DFT results

An In atom (bonded to 6 O; 3.64 Å from the defect) at an O vacancy holding one H (charge +1; as H on metal; the missing O was bonded to 1 In and 2 Zn; nearest metals Zn at 1.8 Å, In at 2.2 Å, Zn at 2.3 Å, In at 2.8 Å and Ga at 3.1 Å) in amorphous phase of InGaZnO₄ (270 K/ps quench) was studied in LAK on r2SCAN geometries (remark: such values missed their lab check, which had only other elements; a learned potential made the glass; includes a lasting rearrangement of the glass; the sign means little, as η is near 1), where its ¹¹⁵In NMR quadrupolar coupling parameter C_Q equals -171 MHz.